Calculations on an N atom (in C4H13HfN2O; bonded to 2 C and Hf, and to Ga of the surface) of the adsorbed product of the step O-Hf(NMe2)3* + H2O → O-Hf(NMe2)2(OH)* + HNMe2 (earlier: Hf(NMe2)4 binds at O-H and loses NMe2 as HNMe2) on amorphous InGaZnO4 with 6.9 OH groups/nm² (adsorption density 0.86 nm⁻²) with HSE06 ΔSCF on r2SCAN+rVV10 geometries (remark: not checked against measurements; one small patch, and a learned potential made the glass; the surface is metastable, as it has a lower form; the product may have lower forms) yield a N 1s XPS chemical shift vs. N bonded to 2 C and one Hf in gaseous tetrakis(dimethylamido)hafnium of 0.76 eV. Calculations on a Ga atom (bonded to 4 O; 3.78 Å from the defect) at interstitial H (charge -1; as H on metal; nearest metals In at 1.7 Å, Ga at 2.7 Å, In at 2.8 Å, Ga at 2.8 Å and Ga at 3.4 Å) in a-InGaO (In:Ga = 1:1) with r²SCAN (remark: not checked against measurements; a learned potential made the glass; usually not the lowest form at this charge; without the cell's charged background, about 0.2 eV higher per unit of positive charge; with the core hole its sign may differ) yield a Ga 1s XPS binding energy shift (initial-state approximation) referenced to the mean of all Ga sites in the defect-free film of -0.06 eV and an initial-state Ga 1s core-level binding energy shift relative to the same atom in the defect-free structure of 0.05 eV. Calculations on the reaction C2H2* → CHC* + H* on Si-terminated ZrSi2(021) (axes c < a < b) with RPBE//rev-vdW-DF2 yield an E_TS − E_IS, with the adsorbed reactant as initial state of 0.99 eV and a TS energy vs. gas-phase reactant of -0.90 eV. With harmonic transition-state theory on RPBE//rev-vdW-DF2, we obtain for SiH2Br(a) → SiH2(a) + Br(a) on the Si-terminated (110) face of Mo5Si3 a log10 of the forward rate coefficient in s⁻¹ at 200 °C of 3.4, a log10 of the forward rate coefficient in s⁻¹ at 300 °C of 5.0, a log10 of the forward rate coefficient in s⁻¹ at 400 °C of 6.2 and a common logarithm of the rate constant of the back reaction in s⁻¹ per site, at 300 °C and unit coverages of 3.5. With r2SCAN+rVV10 on r2SCAN geometries, we obtain for cleavage fracture on a (111) plane decorated with W_Rh substitutional defects in rhodium (Rh) (Fm-3m) (4.0 W atoms/nm² (1 per 4 primitive surface cells), charge-neutral supercell, cleaved between atomic layers 2.19 Å apart) (remark: the same calculation in r2SCAN missed its lab check; r2SCAN probably overstates the clean faces' magnetism) a change in relaxed cleavage energy per tungsten atom (energy of segregation from the crystal to the cleaved surface, negative means embrittlement) of 0.59 eV and a relative change in relaxed W_sep vs. the pure crystal of 7.1 %. With r2SCAN+rVV10, we obtain for the reaction Al(tfac)2* + F* + Htfac(g) → Al(tfac)3* + HF(g) (tfac = trifluoroacetylacetonate) at the added Al atom (originally bonded to 5 F) on α-AlF3(01-12) with one added AlF3 unit (1.92 nm² cell) (remark: not checked against measurements; a state may be metastable) an energy change on ligand uptake of -0.18 eV. With r2SCAN+rVV10//rev-vdW-DF2, we obtain for the reaction CO2* → CO* + O* on Si-terminated tetragonal WSi2(112) precovered with 12.9 O per nm² (1.24 nm² cell) (remark: not checked against measurements; the surface itself rearranges; the layer rearranges into a higher form than its reference, and a lower one may exist; may include a further rebuilding of the surface) an energy of reaction with all species adsorbed separately of -0.58 eV. Calculations on the ligand transfer F* + Si(CH3)4 → CH3* + SiF(CH3)3, which hands CH3 to a top Hf atom (originally bonded to 6 F) on HfF4(-111) (1.78 nm² cell) with r2SCAN+rVV10 (remark: not checked against measurements) yield a ΔE_ads before reaction (negative if bound) of -0.50 eV, a reaction energy from the separated reactants to the separated products of 0.69 eV, a reaction energy with products still adsorbed, relative to the separated reactants of 0.02 eV and a ΔE_des of the gaseous product of 0.67 eV. Calculations on the reaction NiCp2* → Ni(Cp)* + (Cp)* on Ni/Si-terminated NiSi(111) precovered with 7.8 Ni per nm² (slab area 1.54 × 10⁻¹⁴ cm² per cell) with harmonic transition-state theory on optB88-vdW//rev-vdW-DF2 (remark: the same calculation in rev-vdW-DF2 missed its lab check on clean surfaces' barriers; an adsorbate's ring lies on the surface, and has nearly left its metal; may be too fast, as any rise to the separated fragments isn't counted) yield a log10 of the forward rate coefficient in s⁻¹ at 200 °C of 12.8, a log10 of the forward rate coefficient in s⁻¹ at 300 °C of 12.9 and a log10 of the forward rate coefficient in s⁻¹ at 400 °C of 12.9. With r²SCAN, we obtain for brittle cleavage parallel to the (10-11) crystallographic plane of hafnium (Hf) (P6_3/mmc) (cut across the 2.02 Å interlayer gap) (remark: r2SCAN probably overstates the clean faces' magnetism) an energy per unit area to pull the two half-crystals rigidly apart by 0.15 Å of 0.075 J/m2, an energy per unit area to pull the two half-crystals rigidly apart by 0.3 Å of 0.264 J/m2, an energy per unit area to pull the two half-crystals rigidly apart by 0.45 Å of 0.517 J/m2, an energy per unit area to pull the two half-crystals rigidly apart by 0.6 Å of 0.790 J/m2, an energy per unit area to pull the two half-crystals rigidly apart by 0.8 Å of 1.148 J/m2 and an energy per unit area to pull the two half-crystals rigidly apart by 1.05 Å of 1.599 J/m2. Calculations on a Ga atom (neighbours O at 1.84, 1.88, 1.88 and 1.91 Å; nearest metal In at 3.17 Å) in a-InGaO (In:Ga = 2:1) (undefected host, quenched structure no. 6) with HSE06 ΔSCF on r2SCAN geometries (remark: not checked against measurements; a learned potential made the glass) yield a core-electron binding energy shift ΔCEBE of Ga 2p from the Ga mean in the defect-free film of 0.02 eV. Calculations on cleavage through a sheet of interstitial H in the (111) plane of C (Fd-3m) (9.12 H per nm² or 1 per 2 primitive cells of the plane, neutral cell, cut between atomic planes 1.54 Å apart) with r²SCAN (remark: not checked against measurements; the guests' form in the crystal is probably only metastable) yield a change in rigid work of separation per H atom relative to the pure crystal of -4.98 eV, a σ_max of the rigid traction–separation curve of 41.3 GPa and a peak traction change Δσ_max/σ_max,0 relative to the pure crystal of -61.3 %. Calculations on the product complex of the vapor-phase ligand redistribution IrCl(CO)3 + Al(C2H5)3 → Ir(C2H5)(CO)3 + Al(C2H5)2Cl (singlet spin state) with ωB97X-D3(BJ) yield an Ir–Cl distance (bond broken in the reaction) of 3.62 angstrom, an Ir-Cl MBO (bond broken on reaction) of 0.03, an Al–C distance (bond broken in the reaction) of 3.59 angstrom, an Al-C MBO (bond broken on reaction) of 0.00, a d(Ir–C) for the bond formed by the reaction of 2.13 angstrom and a Mayer bond order of the Ir–C bond formed in the reaction of 0.81. Calculations on Ti(CH3)2(ads) → Ti(CH3)(ads) + CH3(ads) on C54-TiSi2(131), Si/Ti-terminated, Miller indices referred to axes a < b < c with rev-vdW-DF2 (remark: this method puts whole depositions too far uphill) yield an energy of reaction with all species adsorbed separately of 0.91 eV. Calculations on Al(C2H5)2Cl adsorbed on Al/Ru-terminated RuAl(110) with rev-vdW-DF2 (remark: some starts fell apart, so it may be short-lived) yield a ΔE_ZPE upon adsorption of -0.04 eV, a net Bader charge of the adsorbate of 0.12 e, a ΔΦ (after minus before adsorption) at one adsorbate per 1.01 nm² of -0.52 eV and a highest harmonic vibrational frequency of the adsorbate of 3018 cm-1. Calculations on a shorted capacitor of wurtzite Ga0.67Sc0.33N (0001) between Ni-ended NiAl(001) electrodes (8 cation planes thick, ordered alloy with zigzag chains of the rarer cation, CsCl-type NiAl strained to fit the film, abrupt single-domain model, planes counted from the interface that the polarization points away from) with r2SCAN+rVV10 (remark: not checked against measurements) yield an out-of-plane component of the cation–anion relative polar displacement for cation layer 7 of 0.57 angstrom and an out-of-plane component of the cation–anion relative polar displacement for cation layer 8 of 0.61 angstrom.